Calculated properties

crystal & system & method & remark & result \\
\hline
ZnO (P63mc) at a doping level of 1.2×10²¹ cm⁻³ (2.78% substitution of Zn by Si) & neutral dopants on a regular lattice, r2SCAN cell of the dopant-free crystal, SOC off & HSE06 on r²SCAN geometries & not checked against measurements & band velocity relative to the undoped band's (corrected for the array's band folding, at the Fermi surface) 1.02; spectral weight kept by the unfolded band (at the Fermi surface) 96 %; share of the band on Si (at the Fermi surface) 0.7 %; share of the band on the replaced atom before doping (at the Fermi surface) 1.2 % \\
a-Al2O3-coated a-InGaZn4O7 & In atom (bonded to 6 O at 2.13 to 2.31 Å; 6.2 Å into the amorphous InGaZn4O7 from the interface) in a stack & HSE06 & one small model of the interface & intrinsic-atomic-orbital (IAO) charge of In (ground state) 1.06 e \\
reaction Rh(C2H4)2(Cp)* + O* → Rh(cyclo[CCHCHCHCH])(C2H4)2* + OH* on Rh(111) precovered with 5.1 O per nm² & slab cell with a surface area of 1.57 nm² & harmonic transition-state theory on r²SCAN+rVV10//rev-vdW-DF2 & the same calculation in rev-vdW-DF2 missed its lab check on clean surfaces' barriers; the slab's lower magnetic state isn't used; may be too fast, as any rise to the separated fragments isn't counted & log10 of the forward rate constant in s⁻¹ (200 °C, per site at unit coverages) 2.1; log10 of the forward rate constant in s⁻¹ (300 °C, per site at unit coverages) 3.9; log10 of the forward rate constant in s⁻¹ (400 °C, per site at unit coverages) 5.2 \\
C11b MoSi2 bicrystal with W-for-Mo substitution at its (112)[1-10] symmetric tilt boundary & boundary loaded with 1.22 solute atoms per nm² & r2SCAN & the solute's site lies off the boundary plane & shortest W-Si distance 2.59 Å; Bader charge of the W solute 0.32 e; expansion normal to the boundary, relative to the clean one 0.00 Å \\
the reaction CH4* → CH3* + H* on Si-terminated ZrSi2(021) (axes c < a < b) & - & RPBE//rev-vdW-DF2 & not checked against measurements & reaction energy (each species adsorbed separately) -0.40 eV \\
C2H6 on a (2×2)-O overlayer at hcp hollows on Ru(0001), θ_O = 1/4 ML & non-dissociative adsorption, θ = 0.99 nm⁻² & r²SCAN+rVV10 & - & net Bader charge on the adsorbate 0.04 e; work function change on adsorption -0.46 eV \\
monoclinic P21/c phase of ZrO2 with 6.25 cat.% Sc, a compensating O-vacancy site fraction of 1.56% and an uncompensated one of 3.12% & zero pressure, one Zr30Sc2O61 SQS & r²SCAN+rVV10 & not checked against measurements & mean static permittivity (at fixed strain) 19.7; mean optical permittivity 5.44; lowest principal static permittivity (at fixed strain) 16.7; middle principal static permittivity (at fixed strain) 20.6; highest principal static permittivity (at fixed strain) 21.9 \\
gaseous HfPhCl3 & name: trichloro(phenyl)hafnium & r²SCAN-D4//ωB97X-D3(BJ) & not checked against measurements & vertical ionization energy 9.27 eV; adiabatic ionization energy 8.74 eV; vertical electron affinity 0.83 eV; adiabatic electron affinity 0.96 eV; anion vertical detachment energy 1.85 eV \\
strontium- and hafnium-codoped wurtzite AlN, with 4.17% and 4.17% of cation sites occupied, respectively & zero pressure, one Al44Sr2Hf2N48 SQS & PBEsol & - & static permittivity perpendicular to c (at fixed strain) 8.93; static permittivity along c (at fixed strain) 11.51 \\
gaseous RuCpEt & name: (cyclopentadienyl)(ethyl)ruthenium & ωB97M-V//ωB97X-D3(BJ) & - & change in the cation's energy on relaxing from the neutral's geometry -0.34 eV; change in the anion's energy on relaxing from the neutral's geometry -0.24 eV \\
amorphous form of InGaZnO4 & O atom (bonded to 2 In and 1 Ga; 3.35 Å from the defect) at an O vacancy (charge +2; the missing O was bonded to 2 In and 1 Zn; nearest metals In at 1.9 Å, In at 2.3 Å, Zn at 2.4 Å, Ga at 3.4 Å and Ga at 3.5 Å) & LAK on r²SCAN geometries & such values missed their lab check; a learned potential made the glass; includes a lasting rearrangement of the glass & quadrupole coupling C_Q of ¹⁷O 4.09 MHz \\
decomposition of adsorbed Al(CH3CH(CH2)CH3)3I to adsorbed Al(CH3CH(CH2)CH3)3 and adsorbed I on γ-TiAl(110) with Al termination & - & optB88-vdW//rev-vdW-DF2 & this method puts whole depositions too far uphill & reaction energy (each species adsorbed separately) 0.14 eV \\